When NiIr2Co2 (#8) is calculated with TM, the density of electronic states g(E) within roughly 0.4 eV on either side of the Fermi level is 1.315 states/eV per atom, the spin polarisation of the electronic states near the Fermi level is -12.77 % and the largest local magnetic moment (spin contribution) is 1.582 μB.